At the HSE06 ΔSCF on r²SCAN geometries level, Bi on La's site in hexagonal La2O3 in P-3m1 (charge +2, on the O site with 4 La at 2.37 to 2.45 Å, atom: Bi with 6 O at 2.12 to 2.21 Å, part of the defect) (remark: such values missed their lab check, which had only other elements; the frozen core may make Bi's shifts too large) shows a ΔEB(Bi 4f) relative to Bi_La (q = 0) of 0.45 eV.